- pair of neutral F and Ne atoms in vacuum, lowest unrestricted SCF solution located: scalar-relativistic r2SCAN spin-squared expectation value ⟨S²⟩ at 0.7 Å 0.75, spin-squared expectation value ⟨S²⟩ at 0.8 Å 0.75, spin-squared expectation value ⟨S²⟩ at 0.9 Å 0.75, spin-squared expectation value ⟨S²⟩ at 1 Å 0.75, spin-squared expectation value ⟨S²⟩ at 1.1 Å 0.75, spin-squared expectation value ⟨S²⟩ at 1.2 Å 0.75
- InGaZnO₄ with an amorphous structure, O atom (bonded to 3 In and 1 Ga; 3.30 Å from the defect) at interstitial H (charge +1; as a hydroxyl; nearest metals In at 2.5 Å, In at 2.7 Å, Ga at 2.7 Å, Ga at 2.9 Å and In at 3.1 Å): HSE06 on r2SCAN geometries (remark: such values missed their lab check; a learned potential made the glass) ¹⁷O quadrupole coupling C_Q (eQV_zz/h) 2.76 MHz
- alpha-quartz SiO2 (P3221), As on Si's site next to a vacancy of O, net spin 1 μB at charge +2 and 0 μB at charge +1, in a metastable form at charge +1: HISS (remark: it has rearranged away from the named sites; an unsure charge correction; such barriers missed their lab check, and real ones can be far lower) ΔE_b for hole capture, q = +1 (classical, from potential energy curves along the configuration coordinate) 0.03 eV, Marcus barrier for hole capture in charge state +1 0.01 eV
- clean Ru(0001), reaction Hf(OtBu)4 → C16H35HfO4* + H* (by C-H scission; Hf(OtBu)4 = tetrakis(tert-butoxo)hafnium) at a full inhibitor layer of butanal (bound by butanal → C4H7O* + ½ H2; 3.8 per nm²), less one molecule per cell,, 1.57 nm² supercell: r2SCAN+rVV10 (remark: not checked against measurements) E_TS relative to the separated reactants -0.28 eV, activation energy from the adsorbed state 0.99 eV, ΔE_TS, inhibited minus uninhibited surface, each at its best site 2.04 eV, reaction energy to the adsorbed products, relative to the separated reactants -1.01 eV
- silicon (Si) (No. 227), ordered alloy with Al on 1 of 16 Si sites, neutral Si₁₅Al supercell, space group F4̄3m, uniaxial tension along [111], all other stress components relaxed: r2SCAN true stress at 15% tensile strain 19.2 GPa, true stress at 17.5% tensile strain 20.3 GPa, true stress at 18.8% tensile strain 20.3 GPa, true stress at 20% tensile strain 20.3 GPa, true stress at 21.2% tensile strain 20.3 GPa, true stress at 22.5% tensile strain 19.5 GPa
- 4H-silicon carbide, interstitial H, total magnetic moment 0 μB for q = +1 and 1 μB for q = 0: HISS (remark: one charge is never the lowest (negative U); from an extrapolated curve; such values missed their lab check) ΔE_rel at q = 0, initial geometry q = +1 1.66 eV
- baddeleyite-type hafnium oxide, pair made of In substituting for Hf and a vacant O site, charge -2, spin 1/2, on the O site with 3 Hf at a mean 2.08 Å, about C1 symmetry, nucleus: Hf with 7 O at 2.04 to 2.26 Å, 5.8 Å from the atom with the most spin: DD-PBE0 on HSE06 geometries site spin magnetisation (Voronoi-cell integration) 0.007 electrons
- PtSi (Pnma), interstitial Pt: PBEsol + defect scattering theory (remark: not checked against measurements; the crystal distorts easily, so it may depend on the cell; may depend on the cell's size; may not be converged with the cell's size) orientationally averaged specific residual resistivity (dilute limit) 25.3 μΩ cm per at.%, residual resistivity increase per at.% of defects along [100], dilute limit 27.3 μΩ cm per at.%, Δρ_0,b/c in the dilute limit 19.4 μΩ cm per at.%, c-axis residual resistivity per atomic percent in the dilute limit 29.2 μΩ cm per at.%